DFT results

With r²SCAN+SOC, we obtain for B19 TiAu (Pmma) (+1% biaxial strain in the (001) plane) (remark: doubtful: the average over energy may be far from the value at the Fermi level itself, and can even change the other way) a density of states within about 0.2 eV of the Fermi level of 0.744 states/eV per atom.

Calculations on SrMn2C2 (I4/mmm, tetragonal) with WC yield a density of states within about 0.2 eV of the Fermi level of 0.666 states/eV per atom, a spin polarisation near the Fermi level of -34.79 % and a largest spin moment on one atom of 1.587 μB.

With r2SCAN, we obtain for WIr (Cmmm, orthorhombic) a density of states within about 0.2 eV of the Fermi level of 0.683 states/eV per atom, a mean Fermi velocity of 4.217 10⁵ m/s, a Drude plasma energy (mean over directions) of 5.202 eV and a resistivity times mean free path, ρλ (mean over directions) of 9.554 10⁻¹⁶ Ω m².

Calculations on Sc2HfN (Immm, orthorhombic) with rVV10 yield a density of states within about 0.2 eV of the Fermi level of 0.838 states/eV per atom and a mean Fermi velocity of 2.702 10⁵ m/s.

With PBEsol+SOC, we obtain for PdAg3 (Pm-3m, cubic) (remark: doubtful) a density of states within about 0.2 eV of the Fermi level of 0.281 states/eV per atom.

Calculations on Ni2CuSb (Fm-3m) with LDA yield a density of states within about 0.2 eV of the Fermi level of 0.470 states/eV per atom and a mean Fermi velocity of 6.631 10⁵ m/s.

With PBEsol+SOC, we obtain for LaCoP (I4_1md, tetragonal) ((001) biaxial strain, ε∥ = +1.6%, ε⊥ = 0) a density of states within about 0.2 eV of the Fermi level of 1.079 states/eV per atom.

Calculations on CaAu2Ge2 (I4/mmm, tetragonal) (at the lattice parameters of CaPd2Ge2) with LDA yield a density of states within about 0.2 eV of the Fermi level of 0.259 states/eV per atom.

Calculations on TaAu5 (C2/m, monoclinic) (at 6 gigapascals) with r2SCAN yield a density of states within about 0.2 eV of the Fermi level of 0.410 states/eV per atom.

With BEEF-vdW, we obtain for ZnN (F-43m, cubic) (at the lattice parameters of CoN) a density of states within about 0.2 eV of the Fermi level of 0.650 states/eV per atom and a mean Fermi velocity of 5.159 10⁵ m/s.

Calculations on Nb5Cr (Cmmm, orthorhombic) (at 20 gigapascals) with MS-PBEl yield a density of states within about 0.2 eV of the Fermi level of 1.111 states/eV per atom.

With N12, we obtain for InNiF6 (R-3, rhombohedral) (uniaxially strained by +3% along [0001]) a density of states within about 0.2 eV of the Fermi level of 0.523 states/eV per atom, a spin polarisation near the Fermi level of 100 % and a largest spin moment on one atom of 0.792 μB.

Calculations on Sc2Cd (Cmcm, orthorhombic) with HSE06 yield a density of states within about 0.2 eV of the Fermi level of 0.756 states/eV per atom.

Calculations on NiInGe (F-43m) with optPBE-vdW yield a density of states within about 0.2 eV of the Fermi level of 0.390 states/eV per atom, a mean Fermi velocity of 8.341 10⁵ m/s, a shear modulus (Hill average) of 26.12 GPa, a Young's modulus (Hill average) of 70.96 GPa, an elastic constant C11 of 131.2 GPa and an elastic constant C12 of 59.61 GPa.

Calculations on Al2In2PAs3 (C2/m, monoclinic) with SOGGA yield a density of states within about 0.2 eV of the Fermi level of 0.408 states/eV per atom.

With r2SCAN, we obtain for Ti4AuIn3 (P4/mmm) (on the lattice of Zr4AuIn3) a density of states within about 0.2 eV of the Fermi level of 0.948 states/eV per atom.

With PBEsol, we obtain for CdY2Ag (P4/mmm, tetragonal) (biaxially strained by +1.2% in the (001) plane) a density of states within about 0.2 eV of the Fermi level of 0.964 states/eV per atom, a mean Fermi velocity of 2.909 10⁵ m/s, an energy relative to the unstrained cell of 1.659 meV/atom and a mean in-plane stress, positive in tension of 1.075 GPa.

Calculations on TiMo (I4/mmm, tetragonal) with HSE06 yield a density of states within about 0.2 eV of the Fermi level of 0.937 states/eV per atom.

Calculations on Ir2ZnGa (P4/mmm) with optB86b-vdW yield a density of states within about 0.2 eV of the Fermi level of 0.223 states/eV per atom.

With revTPSS, we obtain for Hf2O (P-3m1) (on the lattice of Ti2O) a density of states within about 0.2 eV of the Fermi level of 0.217 states/eV per atom and a mean Fermi velocity of 6.573 10⁵ m/s.

Calculations on Ba2AuTlO4 (P4/mmm, tetragonal) (at the lattice parameters of Ba2AuInO4) with PBEsol yield a density of states within about 0.2 eV of the Fermi level of 0.037 states/eV per atom.

Calculations on WRuCo2 (P4/mmm, tetragonal) with optB88-vdW yield a density of states within about 0.2 eV of the Fermi level of 0.864 states/eV per atom and a mean Fermi velocity of 3.048 10⁵ m/s.

With WC, we obtain for MgNb2Ir3 (P4/mmm, tetragonal) a density of states within about 0.2 eV of the Fermi level of 0.804 states/eV per atom.

Calculations on GePb3C3Sn (Amm2) with LDA yield a density of states within about 0.2 eV of the Fermi level of 0.175 states/eV per atom.

With LAK, we obtain for MgHfPtZn (F-43m, cubic) a density of states within about 0.2 eV of the Fermi level of 0.410 states/eV per atom and a mean Fermi velocity of 4.578 10⁵ m/s.

With HSE06, we obtain for ZrNb2W (P4/mmm) a density of states within about 0.2 eV of the Fermi level of 1.051 states/eV per atom and a mean Fermi velocity of 4.766 10⁵ m/s.

Calculations on HfVSe2Te2 (P-6m2, hexagonal) with r²SCAN+rVV10 yield a density of states within about 0.2 eV of the Fermi level of 0.390 states/eV per atom, a spin polarisation near the Fermi level of 35.47 % and a largest spin moment on one atom of 1.485 μB.

Calculations on SrCu3Zn2 (P6/mmm, hexagonal) (at the lattice parameters of SrRh3Zn2) with rMS-RPBEl yield a density of states within about 0.2 eV of the Fermi level of 0.341 states/eV per atom.

With PBEsol, we obtain for CaRh2GeP (I4mm, tetragonal) a density of states within about 0.2 eV of the Fermi level of 0.509 states/eV per atom, a shear modulus (Hill average) of 68.13 GPa, a Young's modulus (Hill average) of 173.8 GPa, an elastic constant C11 of 218.5 GPa, an elastic constant C12 of 87.12 GPa and an elastic constant C13 of 92.33 GPa.

Calculations on Cu3SbS4 (P-43m, cubic) with r²SCAN+rVV10 yield a density of states within about 0.2 eV of the Fermi level of 0.222 states/eV per atom.

With LDA, we obtain for NbSe2 (R-3m, rhombohedral) a density of states within about 0.2 eV of the Fermi level of 0.565 states/eV per atom and a mean Fermi velocity of 4.905 10⁵ m/s.

Calculations on Ga2InN2As (P3m1, trigonal) with HSE06 yield a density of states within about 0.2 eV of the Fermi level of 0.087 states/eV per atom.